Simulation summary

Co3PdNi2 (P-6m2), neutral cobalt-on-palladium antisite defect (Co_Pd), 54-atom supercell, referenced to the pure elements | r2SCAN+rVV10 (remark: doubtful: it includes the strain energy of another functional's geometry) | defect formation energy -0.5 eV
CoPt6Sn (P4/mmm), neutral carbon at an interstitial site (C_i), 32-atom supercell, referenced to the pure elements | r2SCAN+rVV10 (remark: doubtful: it includes the strain energy of another functional's geometry) | defect formation energy 2.6 eV
Sr4PbSe5 (I4/m), neutral strontium-site vacancy (V_Sr), 30-atom supercell, referenced to the pure elements | DFT-LDA (remark: doubtful: it includes the strain energy of another functional's geometry) | defect formation energy 6.7 eV
TiMoSe3Te (P3m1), neutral tellurium-on-selenium antisite defect (Te_Se) (site 3 of 3), 24-atom supercell, referenced to the pure elements | r2SCAN+D3(BJ) | defect formation energy 0.8 eV
ScCo2NiC (P4/mmm), neutral scandium-on-nickel antisite defect (Sc_Ni), 30-atom supercell, referenced to the pure elements | DFT (PBEsol) | defect formation energy 0.3 eV
MgLa2Ge2 (P4/mbm), neutral germanium-on-magnesium antisite defect (Ge_Mg), 30-atom supercell, referenced to the pure elements | DFT-LDA (remark: doubtful: it includes the strain energy of another functional's geometry) | defect formation energy 0.4 eV
CaSb3 (C2/m), neutral antimony-site vacancy (V_Sb) (5-fold site), 32-atom supercell, Sb-rich conditions | r2SCAN+rVV10+SOC (remark: doubtful: it includes the strain energy of another functional's geometry) | defect formation energy 0.9 eV
Cd2HgSe3 (P2_1), neutral mercury-site vacancy (V_Hg), 24-atom supercell, referenced to the pure elements | HSE06 hybrid DFT (remark: doubtful: it includes the strain energy of another functional's geometry) | defect formation energy 3.4 eV
Cd4ZnSeTe4 (Cm), neutral tellurium-site vacancy (V_Te) (site 3 of 4), 30-atom supercell, referenced to the pure elements | r2SCAN meta-GGA (remark: doubtful: it includes the strain energy of another functional's geometry) | defect formation energy 2.7 eV
ordered CdS0.25Te0.75 (P-4m2), neutral cadmium-site vacancy (V_Cd) (next to 2 S and 2 Te), 32-atom supercell, referenced to the pure elements | MACE-MPA-0 (machine-learned potential) | defect formation energy 1.7 eV
Cs2PaF7 (C2/c), neutral fluorine-site vacancy (V_F) (site 1 of 4), 40-atom supercell, referenced to the pure elements | HSE06 hybrid DFT (remark: doubtful: it includes the strain energy of another functional's geometry) | defect formation energy 4.6 eV
UCaO4 (R-3m), neutral Ca vacancy, 24-atom cell, from the pure elements | r2SCAN meta-GGA | defect formation energy 10.9 eV
Sc2NO (R-3m), neutral oxygen-site vacancy (V_O), 28-atom supercell, referenced to the pure elements | HSE06 hybrid DFT (remark: doubtful: it includes the strain energy of another functional's geometry) | defect formation energy 6.2 eV
In3Ga5P5As3 (Pmm2), neutral arsenic-on-indium antisite defect (As_In) (next to 4 P), 32-atom supercell, referenced to the pure elements | r2SCAN meta-GGA | defect formation energy 2.3 eV
Y6GaTe5 (C2/m), neutral Te vacancy (site 2 of 3), 36-atom cell, from the pure elements | PET-OMAD-S (machine-learned potential) | defect formation energy 3.7 eV
ordered GaSe0.75S0.25 (Pmc2_1), neutral gallium-site vacancy (V_Ga) (site 3 of 4), 32-atom supercell, referenced to the pure elements | GAM (remark: doubtful: it includes the strain energy of another functional's geometry) | defect formation energy 2.0 eV